Crystal, Space group, System, Functional, Remark, Result
one C atom on free-standing graphene with a divacancy whose 4 rim atoms are replaced by N and O in turn, -, in the landing configuration, rev-vdW-DF2 on r2SCAN+rVV10 geometries, -, net spin moment 1.4 μB
an intermediate of the gas-phase ligand exchange Ta(CH3O)5 + Al(CH3)3 → Ta(CH3O)4(CH3) + Al(CH3O)(CH3)2, -, "singlet, with both the old and the new bonds", ωB97X-D3(BJ), -, entropy at 298 K and 1 bar relative to the separated reactants -211.7 J/(mol K); total Hirshfeld charge on the first reactant's atoms 0.13 e
bare iridium (111) substrate, -, "band of the antisymmetric Mo-F stretch of F bonded to Mo (the lower in wavenumber of 2 such; one mode per cell) at the reacting site after the step MoF6 → MoF5* + F*, supercell cross-section 1.0 nm²", r2SCAN+rVV10, such values missed their lab check in r2SCAN+rVV10; the product may have lower forms, harmonic wavenumber 643 cm-1
monoclinic HfO2, P21/c, "interstitial Ir, charge +2, spin 1/2, about Ci symmetry, nucleus: O with 3 Hf at 2.04 to 2.12 Å, 4.99 Å from the atom with the most spin, mean of 2 alike", DD-PBE0 on HSE06 geometries, -, isotropic ¹⁷O hyperfine coupling a -1.23 MHz; axial ¹⁷O hyperfine coupling b (A∥ = a + 2b) -0.71 MHz; quadrupole coupling eQVzz/h of ¹⁷O -0.77 MHz; net spin on the atom (in its Voronoi cell) 0.004 electrons
"Si dangling bond with one back bond each to Ge, O and Si near the SiO₂/Si₀.₅Ge₀.₅(001) interface (Si₀.₅Ge₀.₅ strained to Si)", -, "0.7 Å into the Si0.5Ge0.5 from interface 2, total charge 0, reaction: Si-H + HF → Si-F + H2", r2SCAN+rVV10, one path at one site in one model; the products have a lower arrangement; not checked against measurements, reverse barrier 1.64 eV; reaction energy (final less initial state) -0.44 eV
wurtzite BeO, P63mc, Bi on Be's site, r2SCAN with HSE06 band edges, "not converged with the cell's size; spin-orbit coupling matters here, and is left out; a charge may not be stable; an unsure finite-size correction; the host's gap may be too narrow", transition level above valence band (-4/-5) 9.28 eV; transition level below conduction band (-4/-5) 0.29 eV
A-type La₂O₃, -, "Cr_La center, M_tot = 1 μ_B at q = +2, M_tot = 2 μ_B at q = +1", DFT-r2SCAN, -, mass-weighted displacement ΔQ between the charge states (+2/+1) 2.63 amu^½ Å; largest displacement of an atom between the charge states (+2/+1) 0.16 Å
"surface reaction of adsorbed ZrF₄ with adsorbed H, giving adsorbed ZrF₃ and HF, on the Al-terminated (110) face of D0₂₃-type ZrAl₃", -, -, rev-vdW-DF2, -, Zr-F distance in the transition state (breaking bond) 3.74 Å; F-H distance in the transition state (forming bond) 1.12 Å; magnitude of the transition state's imaginary frequency (rigid slab) 701 cm-1; net Bader charge on the adsorbate in the transition state -1.19 e; zero-point correction to the forward barrier -0.06 eV
zinc-blende GaAs, F-43m, "Si on Ga's site next to a vacancy of Ga, charge -1, spin 1/2, about C1 symmetry, nucleus: As with 4 Ga at 2.46 to 2.50 Å, 4.08 Å from the atom with the most spin", DFT-HSE06, the isotropic part lacks core polarization; in a test radical the isotropic part was over 25% off the all-electron value, isotropic ⁷⁵As hyperfine coupling a 23.5 MHz; axial ⁷⁵As hyperfine coupling b (A∥ = a + 2b) 18.3 MHz
titanium silicide (TiSi), "Pnma, no. 62", "Mo impurity, chemical potentials bounded by the elemental phases or spontaneous vacancy formation, competing compounds not considered", PBEsol on r2SCAN geometries, not checked against measurements, "equilibrium activation energy of diffusion as an interstitial, from its most stable site (Ti-rich) 5.05 eV; equilibrium activation energy of diffusion as an interstitial, from its most stable site (Si-rich) 6.76 eV"
clean (110) face of InP, -, "reaction CBr4(g) → CBr3* + Br* (dissociative adsorption; CBr3 goes to the P atom and Br to the In atom) at two top atoms that face each other across a trough (bare In and bare P), periodic surface cell, 1.47 nm²", r2SCAN+rVV10, not checked against measurements, "adsorption energy before reaction (negative if bound) -0.74 eV; reaction energy (from the separated reactants to the product, at the best site found) -2.11 eV"
bulk BAs (F-43m) in which 1.56% of the boron sites are occupied by tin (impurity density 5.7×10²⁰ cm⁻³), -, "neutral dopants on a regular lattice, r2SCAN cell of the dopant-free crystal, SOC off", DFT-r2SCAN, the same calculation in HSE06 missed its lab check, calculated change in the band gap (undoped host with as many electrons in jellium) -0.005 eV; optical effective mass (undoped host with as many electrons in jellium) 0.330 m_e; unscreened plasma energy (undoped host with as many electrons in jellium) 1.54 eV